Crystal; Space group; Method; Cu-projected spin moment magnitude from a calculation with spin-orbit coupling [μ_B]; Spin contribution to the total magnetic moment with SOC [μB per formula unit]
rhombohedral CuO8Se2Tl; R-3; DFT-r2SCAN; 1.05; 2.00